DFT results

## TiNbCo6 [Fm-3m], vanadium incorporated on the titanium sublattice, 1 in 4
r2SCAN-L results
DOS within ~0.4 eV of EF: 1.075 states/eV per atom

## Mg3Y3IrZn2 [P31m]
r2SCAN-L results
DOS within ~0.4 eV of EF: 0.944 states/eV per atom